{"formula": "the gas-phase protolysis SiH(N(CH3)2)3 + CH3SH → Si(N(CH3)2)3(SCH3) + H2", "xc": "transition-state theory with Eckart tunneling on ωB97M-V//ωB97X-D3(BJ)", "remark": "this method missed its lab check on rates", "log10 of the rate constant in cm³ molecule⁻¹ s⁻¹ (100 °C, high-pressure limit)": -40.2, "log10 of the rate constant in cm³ molecule⁻¹ s⁻¹ (200 °C, high-pressure limit)": -34.9, "log10 of the rate constant in cm³ molecule⁻¹ s⁻¹ (300 °C, high-pressure limit)": -31.4, "log10 of the rate constant in cm³ molecule⁻¹ s⁻¹ (400 °C, high-pressure limit)": -28.9}
{"formula": "gas-phase addition MoO2(acac)2 + SiH2Cl2 → MoO(SiH2ClO)(acac)2Cl", "case": "acac: acetylacetonate", "xc": "transition-state theory with Eckart tunneling on ωB97M-V//ωB97X-D3(BJ)", "remark": "not checked against measurements; part of the path wasn't followed, so the barrier may be higher; may be far slower at low pressure", "log10 of the rate constant in cm³ molecule⁻¹ s⁻¹ (100 °C, high-pressure limit)": -23.4, "log10 of the rate constant in cm³ molecule⁻¹ s⁻¹ (200 °C, high-pressure limit)": -21.9, "log10 of the rate constant in cm³ molecule⁻¹ s⁻¹ (300 °C, high-pressure limit)": -20.9, "log10 of the rate constant in cm³ molecule⁻¹ s⁻¹ (400 °C, high-pressure limit)": -20.2}
{"formula": "protonolysis reaction SiI3OCH3(g) + HI(g) → SiI4(g) + CH3OH(g)", "xc": "transition-state theory with Eckart tunneling on r2SCAN-D4//ωB97X-D3(BJ)", "remark": "the same calculation in ωB97M-V missed its lab check on rates", "log10 of the rate constant in cm³ molecule⁻¹ s⁻¹ (100 °C, high-pressure limit)": -28.6, "log10 of the rate constant in cm³ molecule⁻¹ s⁻¹ (200 °C, high-pressure limit)": -25.5, "log10 of the rate constant in cm³ molecule⁻¹ s⁻¹ (300 °C, high-pressure limit)": -23.6, "log10 of the rate constant in cm³ molecule⁻¹ s⁻¹ (400 °C, high-pressure limit)": -22.2}
{"formula": "gas-phase silylation Co(EtCp)2 + SiH4 → Co(EtCp)(SiH3) + EtCpH", "case": "EtCpH: 1-ethylcyclopentadiene", "xc": "transition-state theory with Eckart tunneling on ωB97M-V//ωB97X-D3(BJ)", "remark": "not checked against measurements; part of the path wasn't followed, so the barrier may be higher; needs a change of spin, so may be far slower", "log10 of the rate constant in cm³ molecule⁻¹ s⁻¹ (100 °C, doublet path, high-pressure limit)": -33.7, "log10 of the rate constant in cm³ molecule⁻¹ s⁻¹ (200 °C, doublet path, high-pressure limit)": -29.4, "log10 of the rate constant in cm³ molecule⁻¹ s⁻¹ (300 °C, doublet path, high-pressure limit)": -26.7, "log10 of the rate constant in cm³ molecule⁻¹ s⁻¹ (400 °C, doublet path, high-pressure limit)": -24.7}
{"formula": "protonolysis reaction MoOCl2I2(g) + HI(g) → MoOClI3(g) + HCl(g)", "xc": "transition-state theory with Eckart tunneling on PW6B95-D3(BJ)//ωB97X-D3(BJ)", "remark": "the same calculation in ωB97M-V missed its lab check on rates", "log10 of the rate constant in cm³ molecule⁻¹ s⁻¹ (100 °C, high-pressure limit)": -18.6, "log10 of the rate constant in cm³ molecule⁻¹ s⁻¹ (200 °C, high-pressure limit)": -17.6, "log10 of the rate constant in cm³ molecule⁻¹ s⁻¹ (300 °C, high-pressure limit)": -17.0, "log10 of the rate constant in cm³ molecule⁻¹ s⁻¹ (400 °C, high-pressure limit)": -16.5}
{"formula": "protonolysis reaction WO2Cl2(g) + CH3CH2OH(g) → WO2(CH3CH2O)Cl(g) + HCl(g)", "xc": "transition-state theory with Eckart tunneling on PW6B95-D3(BJ)//ωB97X-D3(BJ)", "remark": "the same calculation in ωB97M-V missed its lab check on rates", "log10 of the rate constant in cm³ molecule⁻¹ s⁻¹ (100 °C, high-pressure limit)": -17.6, "log10 of the rate constant in cm³ molecule⁻¹ s⁻¹ (200 °C, high-pressure limit)": -17.1, "log10 of the rate constant in cm³ molecule⁻¹ s⁻¹ (300 °C, high-pressure limit)": -16.7, "log10 of the rate constant in cm³ molecule⁻¹ s⁻¹ (400 °C, high-pressure limit)": -16.4}
{"formula": "gas-phase ligand exchange between WHCl5 and BH3 to form WH2Cl4 and BH2Cl", "xc": "transition-state theory with Eckart tunneling on PW6B95-D3(BJ)//ωB97X-D3(BJ) (ωB97X-V for some structures)", "remark": "not checked against measurements; in ωB97M-V at 300 °C it's limited by collisions, so only an upper bound; overstated, as the saddle lies below the reactants; another path may be far faster", "log10 of the rate constant in cm³ molecule⁻¹ s⁻¹ (100 °C, high-pressure limit)": -9.2, "log10 of the rate constant in cm³ molecule⁻¹ s⁻¹ (200 °C, high-pressure limit)": -9.2, "log10 of the rate constant in cm³ molecule⁻¹ s⁻¹ (300 °C, high-pressure limit)": -9.1, "log10 of the rate constant in cm³ molecule⁻¹ s⁻¹ (400 °C, high-pressure limit)": -9.2}
{"formula": "the gas-phase protolysis ZrCl4 + CH3SH → Zr(CH3S)Cl3 + HCl", "xc": "transition-state theory with Eckart tunneling on r2SCAN-D4//ωB97X-D3(BJ)", "remark": "the same calculation in ωB97M-V missed its lab check on rates", "log10 of the rate constant in cm³ molecule⁻¹ s⁻¹ (100 °C, high-pressure limit)": -20.3, "log10 of the rate constant in cm³ molecule⁻¹ s⁻¹ (200 °C, high-pressure limit)": -18.9, "log10 of the rate constant in cm³ molecule⁻¹ s⁻¹ (300 °C, high-pressure limit)": -17.9, "log10 of the rate constant in cm³ molecule⁻¹ s⁻¹ (400 °C, high-pressure limit)": -17.2}
{"formula": "gas-phase ligand exchange between WH(O)2Cl and SiH4 to form WH2(O)2 and SiH3Cl", "xc": "transition-state theory with Eckart tunneling on ωB97M-V//ωB97X-D3(BJ)", "remark": "not checked against measurements", "log10 of the rate constant in cm³ molecule⁻¹ s⁻¹ (100 °C, high-pressure limit)": -27.4, "log10 of the rate constant in cm³ molecule⁻¹ s⁻¹ (200 °C, high-pressure limit)": -24.5, "log10 of the rate constant in cm³ molecule⁻¹ s⁻¹ (300 °C, high-pressure limit)": -22.5, "log10 of the rate constant in cm³ molecule⁻¹ s⁻¹ (400 °C, high-pressure limit)": -21.1}
{"formula": "gas-phase abstraction Mo((CH3)3CN)2Cl2 + SiCl3 → Mo((CH3)3CN)2Cl + SiCl4", "xc": "transition-state theory with Eckart tunneling on PW6B95-D3(BJ)//ωB97X-D3(BJ)", "remark": "not checked against measurements; overstated, as the saddle lies below the reactants", "log10 of the rate constant in cm³ molecule⁻¹ s⁻¹ (100 °C, high-pressure limit)": -15.4, "log10 of the rate constant in cm³ molecule⁻¹ s⁻¹ (200 °C, high-pressure limit)": -15.6, "log10 of the rate constant in cm³ molecule⁻¹ s⁻¹ (300 °C, high-pressure limit)": -15.6, "log10 of the rate constant in cm³ molecule⁻¹ s⁻¹ (400 °C, high-pressure limit)": -15.7}
{"formula": "gas-phase ligand exchange between SnCl2 and Al(C2H5)3 to form Sn(C2H5)Cl and Al(C2H5)2Cl", "xc": "transition-state theory with Eckart tunneling on r2SCAN-D4//ωB97X-D3(BJ)", "remark": "not checked against measurements; in ωB97M-V at 300 °C it's limited by collisions, so only an upper bound; overstated, as the saddle lies below the reactants", "log10 of the rate constant in cm³ molecule⁻¹ s⁻¹ (100 °C, high-pressure limit)": -9.6, "log10 of the rate constant in cm³ molecule⁻¹ s⁻¹ (200 °C, high-pressure limit)": -9.6, "log10 of the rate constant in cm³ molecule⁻¹ s⁻¹ (300 °C, high-pressure limit)": -10.1, "log10 of the rate constant in cm³ molecule⁻¹ s⁻¹ (400 °C, high-pressure limit)": -10.8}
{"formula": "protolysis reaction TaI5(g) + HN(CH3)2(g) → Ta(N(CH3)2)I4(g) + HI(g)", "xc": "transition-state theory with Eckart tunneling on ωB97M-V//ωB97X-D3(BJ)", "remark": "this method missed its lab check on rates; part of the path wasn't followed, so the barrier may be higher", "log10 of the rate constant in cm³ molecule⁻¹ s⁻¹ (100 °C, high-pressure limit)": -17.9, "log10 of the rate constant in cm³ molecule⁻¹ s⁻¹ (200 °C, high-pressure limit)": -17.4, "log10 of the rate constant in cm³ molecule⁻¹ s⁻¹ (300 °C, high-pressure limit)": -17.0, "log10 of the rate constant in cm³ molecule⁻¹ s⁻¹ (400 °C, high-pressure limit)": -16.7}
{"formula": "Rh(cod)Cp(g) + PH3(g) → Rh(PH2)(cod)(g) + CpH(g)", "case": "cod: 1,5-cyclooctadiene", "xc": "transition-state theory with Eckart tunneling on PBE0-D3(BJ)//ωB97X-D3(BJ)", "remark": "the same calculation in ωB97M-V missed its lab check on rates", "log10 of the rate constant in cm³ molecule⁻¹ s⁻¹ (100 °C, high-pressure limit)": -27.7, "log10 of the rate constant in cm³ molecule⁻¹ s⁻¹ (200 °C, high-pressure limit)": -24.6, "log10 of the rate constant in cm³ molecule⁻¹ s⁻¹ (300 °C, high-pressure limit)": -22.7, "log10 of the rate constant in cm³ molecule⁻¹ s⁻¹ (400 °C, high-pressure limit)": -21.3}
{"formula": "gas-phase ligand exchange Ru(CH2CHCH2)2(cod) + Al(CH3)3 → Ru(CH2CHCH2)(CH3)(cod) + Al(CH2CHCH2)(CH3)2", "case": "cod: 1,5-cyclooctadiene", "xc": "transition-state theory with Eckart tunneling on r2SCAN-D4//ωB97X-D3(BJ)", "remark": "not checked against measurements; part of the path wasn't followed, so the barrier may be higher", "log10 of the rate constant in cm³ molecule⁻¹ s⁻¹ (100 °C, high-pressure limit)": -31.8, "log10 of the rate constant in cm³ molecule⁻¹ s⁻¹ (200 °C, high-pressure limit)": -28.4, "log10 of the rate constant in cm³ molecule⁻¹ s⁻¹ (300 °C, high-pressure limit)": -26.2, "log10 of the rate constant in cm³ molecule⁻¹ s⁻¹ (400 °C, high-pressure limit)": -24.6}
{"formula": "oxidative addition reaction MoI4 + CH4 → MoH(CH3)I4 in the gas phase", "xc": "transition-state theory with Eckart tunneling on CCSD(T)//ωB97X-D3(BJ)", "remark": "the same calculation in ωB97M-V missed its lab check on rates; needs a change of spin, so may be far slower; may be far slower at low pressure; a path in another spin may be far faster; its basis overbinds saddles with such heavy atoms, so the barrier is probably too low", "log10 of the rate constant in cm³ molecule⁻¹ s⁻¹ (100 °C, singlet path, high-pressure limit)": -39.0, "log10 of the rate constant in cm³ molecule⁻¹ s⁻¹ (200 °C, singlet path, high-pressure limit)": -33.4, "log10 of the rate constant in cm³ molecule⁻¹ s⁻¹ (300 °C, singlet path, high-pressure limit)": -29.7, "log10 of the rate constant in cm³ molecule⁻¹ s⁻¹ (400 °C, singlet path, high-pressure limit)": -27.1}
{"formula": "the gas-phase protolysis BF(CH3)2 + HF → BF2CH3 + CH4", "xc": "transition-state theory with Eckart tunneling on r2SCAN-D4//ωB97X-D3(BJ)", "remark": "the same calculation in ωB97M-V missed its lab check on rates", "log10 of the rate constant in cm³ molecule⁻¹ s⁻¹ (100 °C, high-pressure limit)": -23.0, "log10 of the rate constant in cm³ molecule⁻¹ s⁻¹ (200 °C, high-pressure limit)": -20.9, "log10 of the rate constant in cm³ molecule⁻¹ s⁻¹ (300 °C, high-pressure limit)": -19.5, "log10 of the rate constant in cm³ molecule⁻¹ s⁻¹ (400 °C, high-pressure limit)": -18.5}
{"formula": "gas-phase ligand exchange between SiH(CH2CH3)2(CH3) and Zn(C2H5)2 to form SiH(CH2CH3)3 and Zn(C2H5)(CH3)", "xc": "transition-state theory with Eckart tunneling on PBE0-D3(BJ)//ωB97X-D3(BJ)", "remark": "not checked against measurements", "log10 of the rate constant in cm³ molecule⁻¹ s⁻¹ (100 °C, high-pressure limit)": -41.6, "log10 of the rate constant in cm³ molecule⁻¹ s⁻¹ (200 °C, high-pressure limit)": -36.4, "log10 of the rate constant in cm³ molecule⁻¹ s⁻¹ (300 °C, high-pressure limit)": -33.0, "log10 of the rate constant in cm³ molecule⁻¹ s⁻¹ (400 °C, high-pressure limit)": -30.5}
{"formula": "gas-phase abstraction MoH2(EtCp)2 + OH → MoH2(cyclo[C(CH2CH2)CHCHCHCH])(EtCp) + H2O", "xc": "transition-state theory with Eckart tunneling on ωB97M-V//ωB97X-D3(BJ)", "remark": "not checked against measurements", "log10 of the rate constant in cm³ molecule⁻¹ s⁻¹ (100 °C, high-pressure limit)": -13.4, "log10 of the rate constant in cm³ molecule⁻¹ s⁻¹ (200 °C, high-pressure limit)": -13.2, "log10 of the rate constant in cm³ molecule⁻¹ s⁻¹ (300 °C, high-pressure limit)": -13.1, "log10 of the rate constant in cm³ molecule⁻¹ s⁻¹ (400 °C, high-pressure limit)": -13.0}
{"formula": "gas-phase ligand exchange between NiCl2 and GeH4 to form NiHCl and GeH3Cl", "xc": "transition-state theory with Eckart tunneling on r2SCAN-D4//ωB97X-D3(BJ)", "remark": "not checked against measurements", "log10 of the rate constant in cm³ molecule⁻¹ s⁻¹ (100 °C, high-pressure limit)": -21.1, "log10 of the rate constant in cm³ molecule⁻¹ s⁻¹ (200 °C, high-pressure limit)": -18.8, "log10 of the rate constant in cm³ molecule⁻¹ s⁻¹ (300 °C, high-pressure limit)": -17.4, "log10 of the rate constant in cm³ molecule⁻¹ s⁻¹ (400 °C, high-pressure limit)": -16.5}
{"formula": "gas-phase EtCp protonolysis (EtCp)Rh(CO)2 + HBr → RhBr(CO)2 + EtCpH", "case": "EtCpH: 1-ethylcyclopentadiene", "xc": "transition-state theory with Eckart tunneling on PBE0-D3(BJ)//ωB97X-D3(BJ)", "remark": "the same calculation in ωB97M-V missed its lab check on rates", "log10 of the rate constant in cm³ molecule⁻¹ s⁻¹ (100 °C, high-pressure limit)": -23.2, "log10 of the rate constant in cm³ molecule⁻¹ s⁻¹ (200 °C, high-pressure limit)": -21.2, "log10 of the rate constant in cm³ molecule⁻¹ s⁻¹ (300 °C, high-pressure limit)": -19.9, "log10 of the rate constant in cm³ molecule⁻¹ s⁻¹ (400 °C, high-pressure limit)": -19.0}
{"formula": "gas-phase abstraction W((CH3)3CN)2(N(CH3)2)2 + H → W((CH3)3CN)2(CH3NCH2)(N(CH3)2) + H2", "xc": "transition-state theory with Eckart tunneling on ωB97M-V//ωB97X-D3(BJ)", "remark": "not checked against measurements", "log10 of the rate constant in cm³ molecule⁻¹ s⁻¹ (100 °C, high-pressure limit)": -12.6, "log10 of the rate constant in cm³ molecule⁻¹ s⁻¹ (200 °C, high-pressure limit)": -12.1, "log10 of the rate constant in cm³ molecule⁻¹ s⁻¹ (300 °C, high-pressure limit)": -11.8, "log10 of the rate constant in cm³ molecule⁻¹ s⁻¹ (400 °C, high-pressure limit)": -11.6}
{"formula": "oxidative addition reaction RhCl(CO)2 + H2S → RhH(SH)Cl(CO)2 in the gas phase", "xc": "transition-state theory with Eckart tunneling on PW6B95-D3(BJ)//ωB97X-D3(BJ)", "remark": "the same calculation in ωB97M-V missed its lab check on rates; overstated, as the saddle lies below the reactants; may be far slower at low pressure", "log10 of the rate constant in cm³ molecule⁻¹ s⁻¹ (100 °C, high-pressure limit)": -10.7, "log10 of the rate constant in cm³ molecule⁻¹ s⁻¹ (200 °C, high-pressure limit)": -11.3, "log10 of the rate constant in cm³ molecule⁻¹ s⁻¹ (300 °C, high-pressure limit)": -11.7, "log10 of the rate constant in cm³ molecule⁻¹ s⁻¹ (400 °C, high-pressure limit)": -12.0}
{"formula": "protolysis reaction Ga(CH3)3(g) + HN(CH3)2(g) → Ga(N(CH3)2)(CH3)2(g) + CH4(g)", "xc": "transition-state theory with Eckart tunneling on PW6B95-D3(BJ)//ωB97X-D3(BJ)", "remark": "the same calculation in ωB97M-V missed its lab check on rates", "log10 of the rate constant in cm³ molecule⁻¹ s⁻¹ (100 °C, high-pressure limit)": -22.6, "log10 of the rate constant in cm³ molecule⁻¹ s⁻¹ (200 °C, high-pressure limit)": -21.0, "log10 of the rate constant in cm³ molecule⁻¹ s⁻¹ (300 °C, high-pressure limit)": -19.9, "log10 of the rate constant in cm³ molecule⁻¹ s⁻¹ (400 °C, high-pressure limit)": -19.1}
{"formula": "protonolysis reaction In(CH3)3(g) + CH3SH(g) → In(CH3S)(CH3)2(g) + CH4(g)", "xc": "transition-state theory with Eckart tunneling on PW6B95-D3(BJ)//ωB97X-D3(BJ)", "remark": "the same calculation in ωB97M-V missed its lab check on rates", "log10 of the rate constant in cm³ molecule⁻¹ s⁻¹ (100 °C, high-pressure limit)": -19.8, "log10 of the rate constant in cm³ molecule⁻¹ s⁻¹ (200 °C, high-pressure limit)": -18.8, "log10 of the rate constant in cm³ molecule⁻¹ s⁻¹ (300 °C, high-pressure limit)": -18.0, "log10 of the rate constant in cm³ molecule⁻¹ s⁻¹ (400 °C, high-pressure limit)": -17.5}